rutile TiO2 in P42/mnm, Ni on Ti's site by DFT-r2SCAN → nearest-neighbor Ni-O distance (charge state -2) 2.01 Å, magnitude of the Ni displacement from its lattice site for defect charge -2 0.00 Å